First-principles data

TASK predicts that an H atom in an interstitial position near the boundary between orthorhombic Hf₀.₅Zr₀.₅O₂(100) and amorphous SiO₂ (6.4 Å from interface 1 in a-SiO₂, bonded to 1 O for q = +1 and to 1 Si for q = -1) (remark: one site in one model; a metastable level in HSE06; the H stays a proton, with its electrons on the stack's own atoms; the same calculation in HSE06 missed its lab check) has an ε(+1/0) − E_VBM (orthorhombic Hf₀.₅Zr₀.₅O₂) of 3.84 eV.